At the r2SCAN+D3(BJ) level, a (0 1 0)-oriented monoclinic ordered Mg₀.₇₅Zn₀.₂₅O surface in Cm (d_slab = 4.9 Å) shows a CBM depth below vacuum of 2.6 eV. According to PBEsol+DMFT, hexagonal Y₂RuFe₃ in P6₃/mmc has a largest lasting magnetic moment of any d shell in the paramagnetic regime of 1.245 Bohr magnetons and a largest instantaneous d-electron local moment of 2.145 Bohr magnetons. According to DFT-r2SCAN, a neutral N vacancy (next to 3 Al) in YGaAl2N4 in Pm (32-atom cell) has a total spin moment per cell of 1 Bohr magnetons and a largest on-site spin moment of 0.072 Bohr magnetons. According to SOGGA, a neutral Pt-on-Sc antisite in ScPt2Zn in I-4m2 (36-atom cell) has a DOS within ~0.4 eV of EF of 0.413 states/eV per atom.